DFT results

rVV10 predicts that a sheet of YbOBr (space group P4/nmm) (2 layers) has a work function of 6.92 eV.

v2-sregTM gives a slab cut parallel to the (10-10) plane of Ga1 Pt2 Y1 (ca. 11 Å thick, in the ordered crystal's own setting) a work function of 3.72 eV.

r²SCAN+SOC gives the (0 0 1) C3 Ti2 W2 surface (space group No. 12) (film thickness 10.3 Å) a work function of 4.09 eV.

DFT (PBEsol) predicts that a (001) film of NbNi2 (about 11 Å thick (on the ordered crystal's own axes), with Ti for the outermost Nb) has a work function of 4.50 eV.

r2SCAN meta-GGA gives the (010) surface of TaRhP (space group Pnma) (5.6 Å film) a work function of 4.60 eV.

vdW-DF3-opt1 gives the (010) surface of TaW2Mo (space group Imm2) (6.7 Å film) a work function of 4.89 eV.

HSE06 hybrid DFT gives a (110) film of Ti6C5 (about 9 Å thick, with Zr for the outermost Ti) a work function of 2.21 eV.

r2SCAN meta-GGA gives V_{S} (q = 0) in a sheet of Ni1 S1 Te1 (36-atom supercell) (remark: doubtful) a work function of 4.46 eV.

DFT (PBEsol) gives a slab cut parallel to the (100) plane of Fe1 Ni1 Pt1 (roughly 8 angstroms thick, using the ordered phase's crystallographic axes, outermost iron atoms replaced by cobalt) a work function of 5.23 eV.

HSE06 hybrid DFT predicts that the (100) surface of Co2PtNi8 (space group C2/m) (18.4 Å film) has a work function of 4.02 eV.

DFT (PBEsol) predicts that the (1 0 0) Al1 Ca2 F8 surface (space group No. 12) (film thickness 4.4 Å) has a work function of 6.82 eV.

r2SCAN meta-GGA predicts that the (10-10) surface of Hf3Ir3GaGe2 (space group P-62m) (5.6 Å film) has a work function of 4.15 eV.

DFT-LDA predicts that the (1 0 0) Rh1 Si1 Ta1 surface (space group No. 62) (film thickness 9.5 Å) has a work function of 5.01 eV.

r2SCAN meta-GGA predicts that the (1 1 0) Ir4 Nb5 Pd1 surface (space group No. 123) (film thickness 8.0 Å) has a work function of 4.27 eV.

DFT (PBEsol) gives the (10-11) Ge6 Ni6 Y1 surface (space group No. 191) (film thickness 3.8 Å) a work function of 4.69 eV.

r2SCAN meta-GGA predicts that the (11-20) Co1 W1 surface (space group No. 166) (film thickness 6.7 Å) has a work function of 4.15 eV.

r²SCAN+SOC gives the (1 0 1) Mo3 Ta2 V1 surface (space group No. 123) (film thickness 11.9 Å) a work function of 3.76 eV.

DFT (PBEsol) gives V_{La} (q = 0) (next to 4 S, 1 Se and 4 Te) in a sheet of La2 S1 Se1 Te4 (32-atom supercell) (remark: doubtful) a work function of 5.18 eV.

PBEsol+SOC gives the (0 1 0) Mn1 Ni5 surface (space group No. 65) (film thickness 5.2 Å) a work function of 4.83 eV.

BLYP predicts that a (100) film of TaNb2W2Mo (about 10 Å thick (on the ordered crystal's own axes), with Ti for the outermost Mo) has a work function of 2.79 eV.

TM gives the (11-20) Ba2 Pt1 surface (space group No. 166) (film thickness 6.8 Å) a work function of 2.39 eV.

rev-vdW-DF2 gives the (100) surface of NbIr (space group Pmma) (20.5 Å film) a work function of 4.57 eV.

HSE06 hybrid DFT predicts that the (1 1 0) Pt1 Rh2 V3 surface (space group No. 123) (film thickness 7.6 Å) has a work function of 4.68 eV.

HSE06 hybrid DFT predicts that the (1 0 0) Cu1 Ir1 surface (space group No. 12) (film thickness 10.7 Å) has a work function of 4.95 eV.

HSE06 hybrid DFT predicts that the (11-20) Co1 Ir1 surface (space group No. 187) (film thickness 6.6 Å) (remark: doubtful) has a work function of 4.53 eV.

optPBE-vdW gives the (10-10) surface of Co2Ni2Cu (space group P-3m1) (6.4 Å film) a work function of 4.66 eV.

r2SCAN meta-GGA gives the (010) surface of Sr2PdAg (space group P21/m) (9.2 Å film) a work function of 2.64 eV.

r2SCAN meta-GGA gives the (1 0 0) Nb1 Ni1 Rh1 surface (space group No. 38) (film thickness 5.8 Å) a work function of 4.36 eV.

EV93 gives the (11-20) Ni1 Ru3 surface (space group No. 187) (film thickness 5.3 Å) a work function of 3.84 eV.

DFT (PBEsol) predicts that As_{Se} (next to 1 Nb and 2 Ti) in a sheet of Nb2 Se6 Ti1 (site fraction 1/18) has a work function of 5.03 eV.

HSEsol predicts that the (100) surface of Fe2Co2Ni (space group I4mm) (7.4 Å film) (remark: doubtful: the run may have ended in a false, metastable or unconverged electronic or spin state) has a work function of 4.41 eV.

DFT (PBEsol) predicts that the (10-10) surface of Sc2Pd4ZnIn (space group R-3m) (5.2 Å film) has a work function of 3.93 eV.